First-principles data

Compound, Symmetry, Functional, no(589 nm), Index of refraction along c at a wavelength of 589 nm
NaAgPbF6, P42nm, r2SCAN shifted to the HSE06 gap, 1.87, 1.74